Simulation summary

GeCu3 [P63/mmc] | DFT (LDA) | formation energy -0.03 eV atom⁻¹
orthorhombic Ba₂CdBi₂ [Cmc2₁] | WC | cell volume per atom 37.9 Å³ per atom